According to r²SCAN, an extra magnesium atom in phosphosilicate glass with a 1:8 P-to-Si ratio (q = 0, mean over supercells) (remark: the glass is a bond-switching model) has a Bader charge of Mg at the migration saddle point of 1.79 e, a total magnetic moment at the transition state of migration of 0 Bohr magnetons, a d_min(Mg–X), X = any atom, migration saddle point of 1.92 angstrom and a strain energy of the glass at the transition state of migration of 9.11 eV.
At the HSE level, an O vacancy in amorphous In-Zn oxide (In:Zn = 1:5) (remark: a learned potential made the glass; probably too shallow; leaves out levels buried in the valence band; some of its traps are shallow in r2SCAN, and may ionise in a larger cell) shows an inter-site standard deviation of the occupied defect-state Kohn-Sham eigenvalue, charge 0 of 0.38 eV.
According to ωB97M-V//ωB97X-D3(BJ), loss of F⁺ from gas-phase CuF(OH)⁺ leaving neutral Cu(OH) (remark: not checked against measurements; the double hybrid and the other functionals disagree; a ground state's spin is unsure) has a ΔE of dissociation at 0 K of 10.16 eV.
At the PBEsol (partly with r²SCAN force constants) + T-matrix and Boltzmann transport level, a vacancy on C's site in 4H-SiC [P63mc] (4H polytype, quasi-cubic (k) C site, charge +2, no free-carrier scattering, 1e20 defects/cm³, averaged over directions) (remark: the same calculation in r2SCAN missed its lab check on dopants that give free carriers; the defect's scattering is probably a little low; from a small supercell, whose images affect the defect strongly; a lower structure may have been missed; this charge state may not be the stable one) shows a lattice thermal conductivity reduction at 300 K of 60 % and a 300 K thermal resistivity rise due to defects of 3.5 m K/kW.